SrZn5 [P6/mmm]; DFT-r2SCAN; volume-normalized absorption cross section of a small nanosphere in water (400–700 nm) 12 μm²/μm³; volume-normalized absorption cross section of a small nanosphere in water (700–1350 nm) 5.6 μm²/μm³